Calculated properties

1. baddeleyite-type HfO2, Li interstitial defect (Li_i), charge 0, spin 1/2, about C1 symmetry, nucleus: Hf with 7 O at 2.03 to 2.25 Å, 3.65 Å from the atom with the most spin: DD-PBE0 on HSE06 geometries (remark: hardly checked against measurements for such a metal; this charge is never the stable one; the orbital term is left out, and may be large; the isotropic part lacks core polarization) Hf-177 isotropic HFCC 9.58 MHz, ¹⁷⁷Hf anisotropic hyperfine parameter b (A∥ = a + 2b) -0.34 MHz